Calculated properties

V2Pt3 (space group I4/mmm)
functional: PBEsol
elastic stiffness coefficient c33: 430.0 GPa
elastic stiffness coefficient c44: 138.0 GPa
Poisson's ratio (Voigt–Reuss–Hill average): 0.289
v_L (polycrystal): 5.216 km/s
aggregate shear-wave velocity V_S: 2.841 km/s
elastic Debye temperature θ_D: 391.3 K

Rb2TeCl6 (rubidium hexachlorotellurate) (space group I4/m)
functional: PBEsol
elastic stiffness coefficient c33: 14.28 GPa
elastic stiffness coefficient c44: 4.28 GPa
Poisson's ratio (Voigt–Reuss–Hill average): 0.319
v_L (polycrystal): 2.352 km/s
aggregate shear-wave velocity V_S: 1.214 km/s
elastic Debye temperature θ_D: 130.7 K

CaPdAgSi2 (space group I-4m2)
functional: PBEsol
elastic stiffness coefficient c33: 173.6 GPa
elastic stiffness coefficient c44: 47.88 GPa
Poisson's ratio (Voigt–Reuss–Hill average): 0.323
v_L (polycrystal): 5.275 km/s
aggregate shear-wave velocity V_S: 2.700 km/s
elastic Debye temperature θ_D: 345.2 K

Nb4C2SiGe (space group P-6m2)
functional: PBEsol
elastic stiffness coefficient c33: 296.5 GPa
elastic stiffness coefficient c44: 181.8 GPa
Poisson's ratio (Voigt–Reuss–Hill average): 0.287
v_L (polycrystal): 6.885 km/s
aggregate shear-wave velocity V_S: 3.761 km/s
elastic Debye temperature θ_D: 520.0 K

RuCu8 (space group I4/mmm)
functional: PBEsol
elastic stiffness coefficient c33: 213.8 GPa
elastic stiffness coefficient c44: 93.76 GPa
maximum zone-centre vibrational frequency of the computational cell: 239.3 cm⁻¹
Poisson's ratio (Voigt–Reuss–Hill average): 0.364
v_L (polycrystal): 5.134 km/s
aggregate shear-wave velocity V_S: 2.372 km/s

Ba2IrNiZn6 (space group R-3m)
functional: PBEsol
elastic stiffness coefficient c33: 74.75 GPa
elastic stiffness coefficient c44: 42.14 GPa
Poisson's ratio (Voigt–Reuss–Hill average): 0.333
v_L (polycrystal): 3.615 km/s
aggregate shear-wave velocity V_S: 1.810 km/s
elastic Debye temperature θ_D: 219.7 K

LaPtPdIn (space group P-6m2)
functional: PBEsol
elastic stiffness coefficient c33: 137.2 GPa
elastic stiffness coefficient c44: 36.14 GPa
Poisson's ratio (Voigt–Reuss–Hill average): 0.345
v_L (polycrystal): 3.773 km/s
aggregate shear-wave velocity V_S: 1.836 km/s
elastic Debye temperature θ_D: 221.4 K

ordered Sr0.375Ca0.625 (space group R-3m)
functional: PBEsol
elastic stiffness coefficient c33: 32.34 GPa
elastic stiffness coefficient c44: 6.86 GPa
Poisson's ratio (Voigt–Reuss–Hill average): 0.287
v_L (polycrystal): 3.454 km/s
aggregate shear-wave velocity V_S: 1.887 km/s
elastic Debye temperature θ_D: 176.7 K

In5N4P (space group R3m)
functional: PBEsol
elastic stiffness coefficient c33: 208.0 GPa
elastic stiffness coefficient c44: 32.62 GPa
Poisson's ratio (Voigt–Reuss–Hill average): 0.342
Vickers hardness predicted by an empirical model: 5.996 GPa
v_L (polycrystal): 5.090 km/s
aggregate shear-wave velocity V_S: 2.492 km/s

Ti4NbCN4 (space group I4/mmm)
functional: PBEsol
elastic stiffness coefficient c33: 653.8 GPa
elastic stiffness coefficient c44: 169.7 GPa
Poisson's ratio (Voigt–Reuss–Hill average): 0.226
v_L (polycrystal): 9.738 km/s
aggregate shear-wave velocity V_S: 5.797 km/s
elastic Debye temperature θ_D: 896.2 K

BaCuAs (space group P-6m2)
functional: PBEsol
elastic stiffness coefficient c33: 100.1 GPa
elastic stiffness coefficient c44: 31.60 GPa
Poisson's ratio (Voigt–Reuss–Hill average): 0.240
v_L (polycrystal): 4.150 km/s
aggregate shear-wave velocity V_S: 2.428 km/s
elastic Debye temperature θ_D: 277.6 K

Na2ThP2 (space group P-3m1)
functional: PBEsol
elastic stiffness coefficient c33: 60.77 GPa
elastic stiffness coefficient c44: 30.25 GPa
Poisson's ratio (Voigt–Reuss–Hill average): 0.240
v_L (polycrystal): 4.409 km/s
aggregate shear-wave velocity V_S: 2.580 km/s
elastic Debye temperature θ_D: 295.1 K

Sc2In3 (space group P4/m)
functional: PBEsol
elastic stiffness coefficient c33: 109.3 GPa
elastic stiffness coefficient c44: 53.37 GPa
Poisson's ratio (Voigt–Reuss–Hill average): 0.250
v_L (polycrystal): 4.399 km/s
aggregate shear-wave velocity V_S: 2.540 km/s
elastic Debye temperature θ_D: 300.0 K

ordered K2.5Li0.5Sb (space group R-3m)
functional: PBEsol
elastic stiffness coefficient c33: 31.90 GPa
elastic stiffness coefficient c44: 2.11 GPa
Poisson's ratio (Voigt–Reuss–Hill average): 0.326

Pb5SSe4 (space group I4/m)
functional: PBEsol
elastic stiffness coefficient c33: 140.5 GPa
elastic stiffness coefficient c44: 17.78 GPa
Poisson's ratio (Voigt–Reuss–Hill average): 0.265
v_L (polycrystal): 3.407 km/s
aggregate shear-wave velocity V_S: 1.926 km/s
elastic Debye temperature θ_D: 210.3 K

Ge5C3 (space group I-42m)
functional: r2SCAN
elastic stiffness coefficient c33: 247.1 GPa
elastic stiffness coefficient c44: 142.1 GPa
Poisson's ratio (Voigt–Reuss–Hill average): 0.178
Vickers hardness predicted by an empirical model: 17.32 GPa
v_L (polycrystal): 7.099 km/s
aggregate shear-wave velocity V_S: 4.444 km/s

Hf8Al (space group I4/mmm)
functional: PBEsol
elastic stiffness coefficient c33: 153.2 GPa
elastic stiffness coefficient c44: 80.32 GPa
Poisson's ratio (Voigt–Reuss–Hill average): 0.289
v_L (polycrystal): 3.785 km/s
aggregate shear-wave velocity V_S: 2.061 km/s
elastic Debye temperature θ_D: 249.1 K

Cs2NbCl4I2 (space group I4/mmm)
functional: PBEsol
elastic stiffness coefficient c33: 13.71 GPa
elastic stiffness coefficient c44: 7.36 GPa
Poisson's ratio (Voigt–Reuss–Hill average): 0.264
v_L (polycrystal): 2.174 km/s
aggregate shear-wave velocity V_S: 1.231 km/s
elastic Debye temperature θ_D: 126.1 K

CdIn2SiAs4 (space group I-42m)
functional: r2SCAN
elastic stiffness coefficient c33: 85.11 GPa
elastic stiffness coefficient c44: 42.78 GPa
Poisson's ratio (Voigt–Reuss–Hill average): 0.285
v_L (polycrystal): 4.440 km/s
aggregate shear-wave velocity V_S: 2.436 km/s
elastic Debye temperature θ_D: 272.3 K

MgScAu2 (space group P6_3/mmc)
functional: PBEsol
elastic stiffness coefficient c33: 203.8 GPa
elastic stiffness coefficient c44: 22.94 GPa
Poisson's ratio (Voigt–Reuss–Hill average): 0.348
v_L (polycrystal): 3.896 km/s
aggregate shear-wave velocity V_S: 1.883 km/s
elastic Debye temperature θ_D: 236.5 K

Y3Pt2Ni (space group P4/mmm)
functional: HISS
elastic stiffness coefficient c33: 184.7 GPa
elastic stiffness coefficient c44: 35.80 GPa
Poisson's ratio (Voigt–Reuss–Hill average): 0.318

MgYNi2Ga2 (space group P-3m1)
functional: PBEsol
elastic stiffness coefficient c33: 128.3 GPa
elastic stiffness coefficient c44: 38.90 GPa
Poisson's ratio (Voigt–Reuss–Hill average): 0.308
v_L (polycrystal): 5.044 km/s
aggregate shear-wave velocity V_S: 2.655 km/s
elastic Debye temperature θ_D: 349.0 K

Mg4Zr5 (space group I4/mmm)
functional: PBEsol
elastic stiffness coefficient c33: 92.19 GPa
elastic stiffness coefficient c44: 49.03 GPa
Poisson's ratio (Voigt–Reuss–Hill average): 0.299
v_L (polycrystal): 4.882 km/s
aggregate shear-wave velocity V_S: 2.613 km/s
elastic Debye temperature θ_D: 311.6 K

La3RhIn3Sn2 (space group P-62m)
functional: PBEsol
elastic stiffness coefficient c33: 121.4 GPa
elastic stiffness coefficient c44: 58.60 GPa
Poisson's ratio (Voigt–Reuss–Hill average): 0.242
v_L (polycrystal): 4.023 km/s
aggregate shear-wave velocity V_S: 2.348 km/s
elastic Debye temperature θ_D: 262.4 K

La5InSe4 (space group I4/m)
functional: PBEsol
elastic stiffness coefficient c33: 167.8 GPa
elastic stiffness coefficient c44: 17.61 GPa
Poisson's ratio (Voigt–Reuss–Hill average): 0.289
v_L (polycrystal): 4.135 km/s
aggregate shear-wave velocity V_S: 2.251 km/s
elastic Debye temperature θ_D: 244.5 K

Pd5Ag4 (space group I4/mmm)
functional: PBEsol
elastic stiffness coefficient c33: 201.0 GPa
elastic stiffness coefficient c44: 79.40 GPa
Poisson's ratio (Voigt–Reuss–Hill average): 0.352
v_L (polycrystal): 4.494 km/s
aggregate shear-wave velocity V_S: 2.145 km/s
elastic Debye temperature θ_D: 288.8 K

SrRh3Zn2 (space group P6/mmm)
functional: PBEsol
elastic stiffness coefficient c33: 243.7 GPa
elastic stiffness coefficient c44: 63.03 GPa
Poisson's ratio (Voigt–Reuss–Hill average): 0.317
v_L (polycrystal): 4.893 km/s
aggregate shear-wave velocity V_S: 2.535 km/s
elastic Debye temperature θ_D: 328.2 K

ordered Mg0.5Hg0.25Zn0.25Se (space group I-42m)
functional: WC
elastic stiffness coefficient c33: 63.46 GPa
elastic stiffness coefficient c44: 21.29 GPa
Poisson's ratio (Voigt–Reuss–Hill average): 0.368
v_L (polycrystal): 3.879 km/s
aggregate shear-wave velocity V_S: 1.772 km/s
elastic Debye temperature θ_D: 200.3 K

Z-phase TaCrN (space group P4/nmm)
functional: PBEsol
elastic stiffness coefficient c33: 560.3 GPa
elastic stiffness coefficient c44: 137.3 GPa
Poisson's ratio (Voigt–Reuss–Hill average): 0.257
v_L (polycrystal): 6.763 km/s
aggregate shear-wave velocity V_S: 3.869 km/s
elastic Debye temperature θ_D: 577.9 K

Hf2ZrVN4 (space group R3m)
functional: PBEsol
elastic stiffness coefficient c33: 450.6 GPa
elastic stiffness coefficient c44: 207.2 GPa
Poisson's ratio (Voigt–Reuss–Hill average): 0.254
v_L (polycrystal): 6.865 km/s
aggregate shear-wave velocity V_S: 3.943 km/s
elastic Debye temperature θ_D: 590.3 K

HfCoSi (space group P4/nmm)
functional: PBEsol
elastic stiffness coefficient c33: 352.9 GPa
elastic stiffness coefficient c44: 110.1 GPa
Poisson's ratio (Voigt–Reuss–Hill average): 0.255
v_L (polycrystal): 5.693 km/s
aggregate shear-wave velocity V_S: 3.266 km/s
elastic Debye temperature θ_D: 445.2 K

Cs4KAu5 (space group P4/mmm)
functional: PBEsol
elastic stiffness coefficient c33: 24.89 GPa
elastic stiffness coefficient c44: 10.00 GPa
Poisson's ratio (Voigt–Reuss–Hill average): 0.263
v_L (polycrystal): 1.914 km/s
aggregate shear-wave velocity V_S: 1.085 km/s
elastic Debye temperature θ_D: 110.0 K